r2SCAN molecular dynamics gives the recoil ejection of WF from the surface of initially bare W(110), then modified (added F: 4.7 per nm²) (kick along the outward normal to the group WF as a whole with ligands that it shared with its neighbours, which has 10 W-W, 1 W-F and 1 F-W bonds to the surface and whose W lies 1.52 Å below the highest atom, 0.85 nm² cell at 0 K, one trajectory after a recoil of 11.75 eV) a kinetic energy of the WF along the normal (at 175.04 fs) of 1.01 eV and a kinetic energy of the WF along the normal (at 233.88 fs) of 0.52 eV.